Simulation summary

bare W(110) surface, O atom (in CO; bonded to C, and to 2 W of the surface) of reacted W(CO)6 (split into C5O5W (on W) and CO (on W)), areal coverage of 0.88 per square nanometer
functional: PBEsol ΔSCF on r²SCAN+rVV10 geometries
remark: its lab check passed, but had no case like this; other products may be lower
O 1s binding energy (referenced to the Fermi level, calibrated to one measured line): 532.04 eV

RuCp2 adsorbed on bare amorphous InGaZnO4, coverage 0.86 × 10¹⁴ cm⁻², molecular state
functional: r²SCAN+rVV10
remark: one small patch, and a learned potential made the glass; a bond of the surface opens
total Bader charge summed over the adsorbate atoms, net of nuclear charge: 0.34 e
adsorption-induced vacuum level shift: -1.81 eV

amorphous multicomponent oxide with In, Ga and Zn cations in a mole ratio of 3:1:1, O atom (bonded to 3 In and 1 Zn; 3.40 Å from the defect) at an O vacancy holding one H (charge -1; as H on metal; the missing O was bonded to 2 In and 2 Zn; nearest metals Ga at 1.6 Å, In at 1.6 Å, Zn at 2.1 Å, Ga at 3.2 Å and Zn at 3.4 Å)
functional: r2SCAN
remark: not checked against measurements; a learned potential made the glass; it may ionize in a larger cell; metals trap two of the electrons, and in HSE06 such forms are almost never as stable as charge +1; without the cell's charged background, about 0.2 eV higher per unit of positive charge; with the core hole its sign may differ
ΔE_B(O 1s, initial state) with respect to the pristine-film O average: -0.58 eV
initial-state O 1s core-level shift (CLS) from the same atom's binding energy in the pristine structure: -0.26 eV

Zn-doped Cu(110) (one substitutional dopant, site 3.7 Å below the surface)
functional: BEEF-vdW on rescaled rev-vdW-DF2 geometries
remark: the same calculation in rev-vdW-DF2 missed its lab check on pure metals
E_sub (Zn replacing Cu, solid Zn and Cu as references): -0.20 eV

non-crystalline Si3N4 with 4.3 surface NH2 and 4.3 surface NH per square nanometer, reaction RuO4 → RuO4* (in which the surface's Si-N bond parts) at a full inhibitor layer of acetic acid (bound by AcOH + NH2* → C2H3O2* + NH3; 4.3 per nm²), at a gas pressure of 10 Pa, in a 1.16 nm² simulation cell
functional: transition-state theory on HSE06-D3(BJ)//r²SCAN+rVV10
remark: not checked against measurements; from a constrained structure, not a true saddle; its edge-sharing tetrahedra may be unusually reactive; its electronic state is in doubt; one patch of a glass that a learned potential made; the final products' energy is unknown; the slab has a lower form; with estimated vibrations
base-10 logarithm of the per-site net rate in s⁻¹ at 150 °C, assuming no competing reactions: -37.5
base-10 logarithm of the per-site net rate in s⁻¹ at 250 °C, assuming no competing reactions: -30.2
base-10 logarithm of the per-site net rate in s⁻¹ at 350 °C, assuming no competing reactions: -25.2

Al grown pseudomorphically on Pd(110)
functional: r²SCAN+rVV10
lattice misfit of the film to the substrate, relative to the film's own fcc (110) (positive = film under tensile strain): -2.5 %

GaAs (F-43m) with a substitutional bismuth concentration of 1.4×10²¹ cm⁻³ (6.25% of the arsenic sublattice), periodic charge-neutral doping, pristine r2SCAN lattice constants, SOC not included
functional: LAK on r²SCAN geometries
remark: not checked against measurements
number of itinerant carriers in the host bands per dopant: 0.00

the gas-phase ion-pair formation e⁻ + PdF4 → PdF3⁺ + F⁻ + e⁻
functional: ωB97M-V//ωB97X-D3(BJ)
remark: not checked against measurements; a ground state's spin is unsure
0 K thermochemical threshold energy: 10.63 eV

gas-phase reaction InH2(iBu) → InH3 + Me2C=CH2
functional: r²SCAN-D4//PBE0-D3(BJ)
remark: not checked against measurements
enthalpy change of the reaction at 298 K: 83.0 kJ mol⁻¹

ferroelectric o-phase (Pca21) Hf0.5Zr0.5O2 (111) layer between two grounded Ru (0001) contacts, 6 cation planes thick, ordered alloy, hcp Ru strained to fit the film, abrupt single-domain model, polarization counted from cubic fluorite, with Si in place of all the outermost cations at its top interface, polarized toward the top interface, planes counted from the interface that the polarization points away from
functional: r²SCAN+rVV10
remark: not checked against measurements; the film became distorted at an interface
average cation charge from Bader analysis in cation layer 1: 2.57 e
average cation charge from Bader analysis in cation layer 2: 2.67 e
average cation charge from Bader analysis in cation layer 3: 2.67 e
average cation charge from Bader analysis in cation layer 4: 2.67 e
average cation charge from Bader analysis in cation layer 5: 2.67 e
average cation charge from Bader analysis in cation layer 6: 2.78 e

fluorosilicate glass (SiOF) with 7% F (modelled as Si36F8O68), reaction Si-O + HCl → Si-Cl + H-O of one molecule with one Si-O bond, at one 1.59 Å bond picked as typical, with the attacked Si bonded to 1 F and 3 O, and the leaving O to 2 Si at an angle of 153° to the bond, in the product
functional: r²SCAN+rVV10
remark: the glass is a bond-switching model; the attacked bond doesn't fully break
net Bader charge of the silicon atom under attack: 3.21 e
partial charge (Bader) on the leaving O: -1.52 e
Bader effective charge of the Cl atom originating from the molecule: -0.75 e
transferred-H Bader charge: 0.69 e

amorphous In-Zn oxide (In:Zn = 1:1), Zn atom (neighbours O at 1.89, 1.97, 2.07 and 2.10 Å; H at 1.76 Å; nearest metal In at 3.00 Å; 1.76 Å from the defect) at interstitial H (charge 0; as H on metal; nearest metals Zn at 1.8 Å, Zn at 1.8 Å, In at 2.9 Å, In at 3.0 Å and Zn at 3.2 Å)
functional: HSE06 on r²SCAN geometries
remark: a learned potential made the glass; the structure isn't a minimum in HSE06; the isotropic part lacks core polarization; this form is never the stable one in HSE06
contact hyperfine coupling to the Zn-67 nucleus: -28.1 MHz
⁶⁷Zn hyperfine coupling A_xx (smallest-magnitude principal value): -9.3 MHz
intermediate-magnitude principal component of the zinc-67 hyperfine interaction: -36.4 MHz
principal ⁶⁷Zn HFCC (largest in magnitude): -38.6 MHz